DFT results

HSE06 gives an O vacancy with added N near the interface of amorphous SiO2 on amorphous InGaZnO4 (model 2) (0.5 Å into the amorphous SiO2 from interface 2) (remark: one site in one model; the passivant doesn't stay bonded at the defect; includes a wider rearrangement of the stack; an unsure charge correction; this method missed its lab check) a +5/+4 trap level above the valence band edge of amorphous InGaZnO₄ of 0.55 eV.
r2SCAN gives an O vacancy with 2 N in place of 2 O beside it near the interface of amorphous Al2O3 on amorphous InGaZnO4 (0.6 Å into the amorphous Al2O3 from interface 1) (remark: one site in one model; one charge is only metastable; involves a charge at which two N have bonded as N2 or its anion; a nearby site is lower; a lower state of another sort isn't counted; the defect moves or rebonds away from this site; includes a wider rearrangement of the stack; an unsure charge correction; the same calculation in HSE06 missed its lab check) a +5/+4 trap level above the valence band edge of amorphous InGaZnO₄ of 1.84 eV.